1. gas-phase dissociative ionization e⁻ + GeH2(NHMe2) → GeH2 + HNMe2⁺ + 2 e⁻: r2SCAN-D4//ωB97X-D3(BJ) (remark: not checked against measurements) thermochemical threshold at 0 K 9.25 eV
2. dissociative attachment process e + Si$_{2}$H$_{5}$Cl → Cl + Si$_{2}$H$_{5}$⁻ in the gas phase, parent molecule: chlorodisilane: ωB97M-V//ωB97X-D3(BJ) (remark: not checked against measurements) thermochemical threshold at 0 K 2.69 eV
3. gas-phase dissociative electron attachment e⁻ + CoCp(N2) → Co(N2)⁻ + Cp: r2SCAN-D4//ωB97X-D3(BJ) (remark: not checked against measurements) thermochemical threshold at 0 K 2.78 eV
4. dissociative attachment process e + OsO$_{2}$Cl$_{2}$ → Cl + OsO$_{2}$Cl⁻ in the gas phase: r2SCAN-D4//ωB97X-D3(BJ) (remark: not checked against measurements) thermochemical threshold at 0 K 0.11 eV
5. Si(CF$_{3}$) + Cl⁻ channel of DEA to gaseous Si(CF$_{3}$)Cl: ωB97M-V//ωB97X-D3(BJ) (remark: not checked against measurements) thermochemical threshold at 0 K 1.00 eV
6. gas-phase dissociative ionization e⁻ + SiF2(OSiMe3) → SiF2 + OSiMe3⁺ (rearranged) + 2 e⁻: r2SCAN-D4//ωB97X-D3(BJ) (remark: not checked against measurements) thermochemical threshold at 0 K 9.99 eV
7. gas-phase dissociative electron attachment e⁻ + Ti(NMe2)(OH)3 → Ti(OH)3 + NMe2⁻: PBE0-D3(BJ)//ωB97X-D3(BJ) (remark: not checked against measurements) thermochemical threshold at 0 K 2.52 eV
8. fragmentation of an isolated MoO(NH$_{2}$) molecule into MoO⁻ and NH$_{2}$ upon electron attachment: B2GP-PLYP-D3(BJ)//ωB97X-D3(BJ) (remark: not checked against measurements; a ground state's spin is unsure) thermochemical threshold at 0 K 3.02 eV
9. gas-phase dissociative electron attachment e⁻ + Zr(MeCp) → Zr + MeCp⁻: B2GP-PLYP-D3(BJ)//ωB97X-D3(BJ) (remark: not checked against measurements; a ground state's spin is unsure; an electronic state is unsure; an atom's spin-orbit lowering may be too small) thermochemical threshold at 0 K 2.25 eV
10. the gas-phase ion-pair formation e⁻ + Ni(CO)2(OH2) → Ni(CO)2⁻ + H2O⁺ + e⁻: CCSD(T)//ωB97X-D3(BJ) (remark: not checked against measurements; some of this molecule's thresholds have a large triples correction; spin-contaminated) thermochemical threshold at 0 K 12.80 eV
11. the gas-phase dissociative electron attachment e⁻ + Al(EtCp)Me2 → Al(EtCp)Me⁻ (rearranged) + CH3: PBE0-D3(BJ)//ωB97X-D3(BJ) (remark: not checked against measurements) thermochemical threshold at 0 K 2.24 eV
12. gas-phase dissociative electron attachment e⁻ + RhCp(C2Me2) → RhCp⁻ + MeC≡CMe, C2Me2: 2-butyne: B2GP-PLYP-D3(BJ)//ωB97X-D3(BJ) (remark: not checked against measurements) thermochemical threshold at 0 K 2.35 eV
13. gas-phase dissociative ionization e⁻ + WOCl4(PMe3) → WOCl3(PMe3) + Cl⁺ + 2 e⁻: ωB97M-V//ωB97X-D3(BJ) (remark: not checked against measurements) thermochemical threshold at 0 K 15.04 eV
14. gas-phase dissociative ionization e⁻ + LaCl2(NHMe) → LaCl2 + NHMe⁺ (rearranged) + 2 e⁻: r2SCAN-D4//ωB97X-D3(BJ) (remark: not checked against measurements) thermochemical threshold at 0 K 9.89 eV
15. gas-phase dissociative electron attachment e⁻ + PH2Ph → PH2⁻ + Ph: ωB97M-V//ωB97X-D3(BJ) (remark: not checked against measurements) thermochemical threshold at 0 K 2.31 eV
16. the gas-phase dissociative ionization e⁻ + SiMe(OMe) → Si(OMe)⁺ + CH3 + 2 e⁻: ωB97M-V//ωB97X-D3(BJ) (remark: not checked against measurements) thermochemical threshold at 0 K 9.25 eV